With r2SCAN meta-GGA, we obtain for Ti4Mn4Al (R-3) (remark: the magnetic order is undecided) a maximum on-site magnetic moment of 2.85 Bohr magnetons, a μ_0M_s of 0.50 T, a magnitude of the spin polarization at the Fermi level of 29 % and an energy of the lowest non-ferromagnetic order relative to the ferromagnetic state of 57 meV per magnetic atom. With r2SCANh, we obtain for Sr8Se5S2 (I4/mmm) a cell volume per atom of 31.8 A^3/atom. With r2SCAN+rVV10, we obtain for SnVO3F (C2/m) a maximum on-site magnetic moment of 1.50 Bohr magnetons, a μ_0M_s of 0.00 T and an energy of the lowest non-ferromagnetic order relative to the ferromagnetic state of -11 meV per magnetic atom. Calculations on AgGaSiO5 (Pmma) with r2SCAN meta-GGA yield a cell volume per atom of 12.9 A^3/atom. With G0W0 from HSE06, we obtain for Ni6CrO8 (Fm-3m) (start: HSE06) a G0W0 quasiparticle band gap with an HSE06 starting point of 2.53 eV, a G0W0/HSE06 lowest spin-allowed direct bandgap of 2.55 eV, a spin splitting of the conduction band edge (HSE06+G0W0) of 1.23 eV and an exchange splitting of the valence band maximum from G0W0 on top of HSE06 of 0.03 eV. With r2SCAN meta-GGA, we obtain for FeIn2Si (P21) a maximum on-site magnetic moment of 2.05 Bohr magnetons, a μ_0M_s of 0.00 T, a magnitude of the spin polarization at the Fermi level of 0.00 % and an energy of the lowest non-ferromagnetic order relative to the ferromagnetic state of -6 meV per magnetic atom. With r2SCAN+rVV10, we obtain for GeIr2O7 (C2/c) a maximum on-site magnetic moment of 0.30 Bohr magnetons, a μ_0M_s of 0.00 T, a magnitude of the spin polarization at the Fermi level of 0.00 % and an energy of the lowest non-ferromagnetic order relative to the ferromagnetic state of -16 meV per magnetic atom. With r2SCAN meta-GGA, we obtain for the (11-1) facet of Li3GeS2 (P2/m) a surface formation energy of 0.46 J m⁻². Calculations on the (110) facet of Nb5V2N8 (Cmcm) with r2SCAN meta-GGA yield a surface formation energy of 2.24 J m⁻². With r2SCAN+U, we obtain for BaFe2TiO6 (R3m) a cell volume per atom of 11.9 A^3/atom. Calculations on Mn4IrGa (P21/m) with r2SCAN meta-GGA yield a cell volume per atom of 14.0 A^3/atom. With DD-RSH-CAM, we obtain for K2O (P63/mmc) a calculated bandgap of 5.34 eV. With r2SCAN meta-GGA, we obtain for NaCu2O2 (Pnma) a shear modulus of 36 GPa and a Young's modulus of 93 GPa. With r2SCAN+rVV10, we obtain for MgCN2 (R-3m) a shear modulus of 27 GPa and a Young's modulus of 74 GPa. Calculations on NiOs2O6 (P42/mnm) with r2SCAN+U yield a calculated minimum direct band gap of 0.19 eV. With r2SCAN+rVV10, we obtain for GaAlSbSe (P-3m1) a total magnetic moment per atom of 0.00 μB/atom.